Calculated properties

CsGaCdCl6 (cesium gallium cadmium chloride) (space group P312)
functional: MS2
remark: doubtful: it includes the strain energy of another functional's geometry
formation energy from the elements: -1.4 eV atom⁻¹

Mg2Gd (space group Fd-3m)
functional: PBEsol
formation energy from the elements: -0.1 eV atom⁻¹

Ba2Zn2GeSn (space group P-6m2)
functional: PBEsol
formation energy from the elements: -0.5 eV atom⁻¹

Sc6P2SbAs3 (space group Cm)
functional: HSE06
remark: doubtful: it includes the strain energy of another functional's geometry
formation energy from the elements: -1.5 eV atom⁻¹

CaYIr2Ga intermetallic (space group Imm2)
functional: r²SCAN
formation energy from the elements: -0.8 eV atom⁻¹

Cd7S5Se2 (space group C2/m)
functional: r²SCAN
formation energy from the elements: -0.7 eV atom⁻¹

CaCu2GeS4 (space group I-42m)
functional: HSE06
formation energy from the elements: -0.9 eV atom⁻¹

In6GaAs7 (space group R3)
functional: PBEsol
formation energy from the elements: -0.2 eV atom⁻¹

MgMoF6 (space group Fm-3m)
functional: r²SCAN
formation energy from the elements: -3.1 eV atom⁻¹

SmFe2C2 (samarium iron carbide) (space group I4/mmm)
functional: PBEsol
formation energy from the elements: -0.3 eV atom⁻¹

VCu3 intermetallic (space group Pm-3m)
functional: PBEsol
formation energy from the elements: 0.3 eV atom⁻¹

ZrGeSi4N8 (space group I-4)
functional: PBEsol
formation energy from the elements: -0.9 eV atom⁻¹

ZnHfO3 (zinc hafnium oxide) (space group Amm2)
functional: SOGGA
formation energy from the elements: -2.3 eV atom⁻¹

LaPd6Pb intermetallic (space group P4/mmm)
functional: SCAN
remark: doubtful: it includes the strain energy of another functional's geometry
formation energy from the elements: -0.5 eV atom⁻¹

WSi4C5 (space group P3m1)
functional: PBEsol
formation energy from the elements: 0.0 eV atom⁻¹

Ta6Pd7 intermetallic (space group R-3m)
functional: PBEsol
formation energy from the elements: -0.2 eV atom⁻¹